Calculated properties

r²SCAN run on NbW₃ (Pm3̄n, cubic) finished: cell volume per atom = 17 Å^3/atom
r²SCAN run on Ba₂NbSbO₆ (R3, rhombohedral) finished: optical permittivity ε_opt = 4.66, lowest zone-centre optical mode frequency = 71 cm⁻¹, ω_max(Γ) with LO–TO splitting = 806 cm⁻¹, average polar-mode frequency ⟨ω⟩ = 118 cm⁻¹
r²SCAN run on Rb₁₁Ag₃O₅ (R3m, rhombohedral), wavelength: 633, thickness: 10 finished: a* = 16, b* = -10, C*ab = 19, fraction of incident solar radiation absorbed by a flat surface = 66 %, T_vis (daylight, 10 nm thick film) = 88 %, energy width of the hyperbolic regime = 0.85 eV
at 0 K, r2SCAN run on NaLiCaMgP₂ (P3m1, trigonal) finished: maximum clamped Pockels coefficient r^S = 1.11 pm/V, constant-strain EO figure of merit n³r in the most favorable direction = 21.2 pm/V, maximum ratio of clamped n³r to the dielectric constant in the field direction = 1.43 pm/V